HfZrO4 (space group Cmmm), interstitial W | DFT-HSE06 (remark: a lower state may be missing; a charge may not be stable; this method missed its lab check on levels) | zero-phonon transition energy for electron capture by the q = +5 defect: 2.78 eV | relaxation energy for electron capture in charge state +5: 1.06 eV | mean phonon energy of the q → q − 1 electron-capture transition with q = +5: 80 meV | HR factor S, lower limit (e⁻ capture, charge state +5): 13.3 | classical activation energy for non-radiative electron capture by a centre of charge +5: 0.70 eV | luminescence band maximum for radiative capture of an electron by the defect with charge +5: 1.72 eV
tetragonal HfO2, molybdenum interstitial defect | r²SCAN with HSE06 band edges (remark: a lower state may be missing; an unsure finite-size correction) | zero-phonon transition energy for electron capture by the q = +3 defect: 3.44 eV | relaxation energy for electron capture in charge state +3: 0.92 eV | mean phonon energy of the q → q − 1 electron-capture transition with q = +3: 60 meV | HR factor S, lower limit (e⁻ capture, charge state +3): 15.2 | classical activation energy for non-radiative electron capture by a centre of charge +3: 1.75 eV | emission FWHM at 300 K for electron capture in charge state +3: 0.61 eV
2H-MoTe2 (space group P63/mmc), Ti on Mo's site | DFT-HSE06 (remark: this method missed its lab check on levels) | zero-phonon line for hole capture in charge state -2: 0.73 eV | structural relaxation energy after a defect of charge -2 captures a hole: 0.07 eV | vertical emission energy for radiative hole capture by the -2 state: 0.66 eV | luminescence band width at 300 K for capture of a hole by the defect with charge -2: 0.14 eV
zinc-blende CdS (space group F-43m, #216), nitrogen interstitial defect | r²SCAN with HSE06 band edges (remark: a lower state may be missing) | zero-phonon line for hole capture in charge state 0: 1.45 eV | structural relaxation energy after a defect of charge 0 captures a hole: 0.61 eV | mean phonon energy of the q → q + 1 hole-capture transition with q = 0: 56 meV | classical hole capture barrier from the configuration coordinate diagram (initial charge 0): 0.29 eV | luminescence band width at 300 K for capture of a hole by the defect with charge 0: 0.49 eV
InAl7N8 (space group Cm, #8), oxygen interstitial defect, atomically ordered alloy | r²SCAN with HSE06 band edges (remark: a lower state may be missing) | zero-phonon transition energy for electron capture by the q = +1 defect: 3.17 eV | relaxation energy for electron capture in charge state +1: 0.90 eV | mean phonon energy of the q → q − 1 electron-capture transition with q = +1: 99 meV | classical activation energy for non-radiative electron capture by a centre of charge +1: 1.43 eV | emission FWHM at 300 K for electron capture in charge state +1: 0.72 eV
B4C (space group Cm, #8), chlorine on the carbon site, lattice site of multiplicity 2 and Wyckoff letter a, bonded to 4 B, bond lengths averaging 1.56 Å | DFT-HSE06 | zero-phonon line for hole capture in charge state 0: 2.17 eV | structural relaxation energy after a defect of charge 0 captures a hole: 0.30 eV | mean phonon energy of the q → q + 1 hole-capture transition with q = 0: 74 meV | classical hole capture barrier from the configuration coordinate diagram (initial charge 0): 2.87 eV | vertical emission energy for radiative hole capture by the 0 state: 1.86 eV | luminescence band width at 300 K for capture of a hole by the defect with charge 0: 0.37 eV
In3AlAs4 (space group P-43m), Cu on Al's site, an ordered alloy | r²SCAN+rVV10 with HSE06 band edges (remark: this method missed its lab check on levels) | zero-phonon line for hole capture in charge state -2: 0.71 eV | structural relaxation energy after a defect of charge -2 captures a hole: 0.10 eV | mean phonon energy of the q → q + 1 hole-capture transition with q = -2: 16 meV | lower limit of the Huang-Rhys parameter for hole capture at q = -2: 6.4 | classical hole capture barrier from the configuration coordinate diagram (initial charge -2): 0.89 eV | luminescence band width at 300 K for capture of a hole by the defect with charge -2: 0.18 eV
rutile (TiO2), manganese interstitial defect | DD-RSH-CAM (remark: a lower state may be missing; this method missed its lab check on levels) | zero-phonon transition energy for electron capture by the q = +4 defect: 2.32 eV | relaxation energy for electron capture in charge state +4: 1.39 eV | mean phonon energy of the q → q − 1 electron-capture transition with q = +4: 78 meV | HR factor S, lower limit (e⁻ capture, charge state +4): 17.8 | classical activation energy for non-radiative electron capture by a centre of charge +4: 0.16 eV | luminescence band maximum for radiative capture of an electron by the defect with charge +4: 0.93 eV
3C-SiC (space group F-43m), interstitial Co | DFT-HSE06 (remark: a lower state may be missing; this method missed its lab check on levels) | zero-phonon line for hole capture in charge state 0: 1.52 eV | structural relaxation energy after a defect of charge 0 captures a hole: 0.42 eV | mean phonon energy of the q → q + 1 hole-capture transition with q = 0: 84 meV | lower limit of the Huang-Rhys parameter for hole capture at q = 0: 5.0 | classical hole capture barrier from the configuration coordinate diagram (initial charge 0): 0.73 eV | vertical emission energy for radiative hole capture by the 0 state: 1.10 eV
alpha-Ga2O3, iron interstitial defect | DFT-HSE06 (remark: a lower state may be missing; this method missed its lab check on levels) | zero-phonon transition energy for electron capture by the q = +3 defect: 2.58 eV | relaxation energy for electron capture in charge state +3: 1.06 eV | mean phonon energy of the q → q − 1 electron-capture transition with q = +3: 71 meV | HR factor S, lower limit (e⁻ capture, charge state +3): 15.0 | classical activation energy for non-radiative electron capture by a centre of charge +3: 0.54 eV | luminescence band maximum for radiative capture of an electron by the defect with charge +3: 1.52 eV
cubic BAs (space group F-43m, #216), nitrogen on the arsenic site | r²SCAN with HSE06 band edges | zero-phonon line for hole capture in charge state -1: 1.64 eV
ZnTe (space group F-43m), Ni on Zn's site | DD-RSH-CAM (remark: this method missed its lab check on levels) | zero-phonon line for hole capture in charge state -1: 2.21 eV | structural relaxation energy after a defect of charge -1 captures a hole: 0.19 eV | mean phonon energy of the q → q + 1 hole-capture transition with q = -1: 19 meV | lower limit of the Huang-Rhys parameter for hole capture at q = -1: 10.3 | classical hole capture barrier from the configuration coordinate diagram (initial charge -1): 5.29 eV | vertical emission energy for radiative hole capture by the -1 state: 2.02 eV
YAG (Y3Al5O12), tantalum on the aluminum site, lattice site of multiplicity 16 and Wyckoff letter a, bonded to 6 O, bond lengths averaging 1.92 Å | DD-RSH-CAM | zero-phonon line for hole capture in charge state +1: 5.71 eV | structural relaxation energy after a defect of charge +1 captures a hole: 1.26 eV | mean phonon energy of the q → q + 1 hole-capture transition with q = +1: 87 meV | lower limit of the Huang-Rhys parameter for hole capture at q = +1: 14.5 | classical hole capture barrier from the configuration coordinate diagram (initial charge +1): 3.92 eV | vertical emission energy for radiative hole capture by the +1 state: 4.45 eV
tetragonal BaTiO3, molybdenum on the titanium site | DD-RSH-CAM (remark: the perfect host is probably unstable at 0 K) | zero-phonon line for hole capture in charge state +1: 2.72 eV | structural relaxation energy after a defect of charge +1 captures a hole: 1.29 eV | mean phonon energy of the q → q + 1 hole-capture transition with q = +1: 79 meV | lower limit of the Huang-Rhys parameter for hole capture at q = +1: 16.4 | classical hole capture barrier from the configuration coordinate diagram (initial charge +1): 0.39 eV | vertical emission energy for radiative hole capture by the +1 state: 1.43 eV
rhombohedral MoS2, cobalt on the molybdenum site | DD-RSH-CAM (remark: this method missed its lab check on levels) | zero-phonon line for hole capture in charge state -2: 0.84 eV | structural relaxation energy after a defect of charge -2 captures a hole: 0.07 eV | vertical emission energy for radiative hole capture by the -2 state: 0.77 eV | luminescence band width at 300 K for capture of a hole by the defect with charge -2: 0.14 eV
ZnO, cerium on the zinc site | DFT-HSE06 (remark: not checked against measurements) | zero-phonon line for hole capture in charge state +1: 1.38 eV | structural relaxation energy after a defect of charge +1 captures a hole: 0.98 eV | mean phonon energy of the q → q + 1 hole-capture transition with q = +1: 66 meV | lower limit of the Huang-Rhys parameter for hole capture at q = +1: 15.0 | classical hole capture barrier from the configuration coordinate diagram (initial charge +1): 0.04 eV
zinc-blende AlP (space group F-43m, #216), chromium on the aluminum site | r²SCAN with HSE06 band edges (remark: this method missed its lab check on levels) | zero-phonon transition energy for electron capture by the q = +1 defect: 1.43 eV | relaxation energy for electron capture in charge state +1: 0.28 eV | mean phonon energy of the q → q − 1 electron-capture transition with q = +1: 41 meV | HR factor S, lower limit (e⁻ capture, charge state +1): 6.7 | classical activation energy for non-radiative electron capture by a centre of charge +1: 1.20 eV | emission FWHM at 300 K for electron capture in charge state +1: 0.31 eV
tetragonal PbTiO3 (space group P4mm, #99), chromium on the titanium site | DFT-HSE06 (remark: this method missed its lab check on levels) | zero-phonon transition energy for electron capture by the q = 0 defect: 2.12 eV | relaxation energy for electron capture in charge state 0: 1.25 eV | mean phonon energy of the q → q − 1 electron-capture transition with q = 0: 84 meV | classical activation energy for non-radiative electron capture by a centre of charge 0: 0.15 eV | luminescence band maximum for radiative capture of an electron by the defect with charge 0: 0.87 eV | emission FWHM at 300 K for electron capture in charge state 0: 0.79 eV
ZnInGaO4 (space group R3m), interstitial Ag | r²SCAN with HSE06 band edges (remark: a lower state may be missing) | zero-phonon transition energy for electron capture by the q = +2 defect: 2.13 eV | relaxation energy for electron capture in charge state +2: 0.82 eV | mean phonon energy of the q → q − 1 electron-capture transition with q = +2: 56 meV | HR factor S, lower limit (e⁻ capture, charge state +2): 14.8 | classical activation energy for non-radiative electron capture by a centre of charge +2: 0.52 eV | emission FWHM at 300 K for electron capture in charge state +2: 0.57 eV
B-Ta2O5, sulfur on the oxygen site, 4e site, 2-fold Ta coordination, ⟨d⟩ = 1.91 Å | r²SCAN with HSE06 band edges | zero-phonon transition energy for electron capture by the q = +1 defect: 2.81 eV | relaxation energy for electron capture in charge state +1: 0.99 eV | mean phonon energy of the q → q − 1 electron-capture transition with q = +1: 56 meV | HR factor S, lower limit (e⁻ capture, charge state +1): 17.7 | classical activation energy for non-radiative electron capture by a centre of charge +1: 0.85 eV | emission FWHM at 300 K for electron capture in charge state +1: 0.62 eV
GaAs, zinc interstitial defect | r²SCAN with HSE06 band edges (remark: a lower state may be missing) | zero-phonon line for hole capture in charge state +1: 0.85 eV | structural relaxation energy after a defect of charge +1 captures a hole: 0.12 eV | luminescence band width at 300 K for capture of a hole by the defect with charge +1: 0.19 eV
Al7BN8 (space group Cm, #8), antimony on the boron site, atomically ordered alloy | r²SCAN with HSE06 band edges (remark: a charge may not be stable) | zero-phonon line for hole capture in charge state +1: 2.69 eV | structural relaxation energy after a defect of charge +1 captures a hole: 0.95 eV | mean phonon energy of the q → q + 1 hole-capture transition with q = +1: 77 meV | lower limit of the Huang-Rhys parameter for hole capture at q = +1: 12.3 | classical hole capture barrier from the configuration coordinate diagram (initial charge +1): 0.80 eV | luminescence band width at 300 K for capture of a hole by the defect with charge +1: 0.67 eV
2H-WS2, lithium on the tungsten site | DFT-HSE06 (remark: a less sure level) | zero-phonon line for hole capture in charge state -2: 1.00 eV | structural relaxation energy after a defect of charge -2 captures a hole: 0.04 eV | vertical emission energy for radiative hole capture by the -2 state: 0.96 eV | luminescence band width at 300 K for capture of a hole by the defect with charge -2: 0.10 eV
h-BN (space group P6_3/mmc, #194), titanium on the boron site | DD-RSH-CAM (remark: this method missed its lab check on levels) | zero-phonon line for hole capture in charge state 0: 3.58 eV | structural relaxation energy after a defect of charge 0 captures a hole: 0.64 eV | mean phonon energy of the q → q + 1 hole-capture transition with q = 0: 123 meV | lower limit of the Huang-Rhys parameter for hole capture at q = 0: 5.2 | classical hole capture barrier from the configuration coordinate diagram (initial charge 0): 3.40 eV | vertical emission energy for radiative hole capture by the 0 state: 2.95 eV